Computed values

rev-vdW-DF2 predicts that the reaction CH3NCH2* → CH3NCH* + H* on Si-terminated NbSi2(10-12) has a C-H distance in the transition state (breaking bond) of 1.68 Å, a magnitude of the transition state's imaginary frequency (rigid slab) of 944 cm-1, a net Bader charge on the adsorbate in the transition state of -1.69 e and a zero-point correction to the forward barrier of -0.17 eV.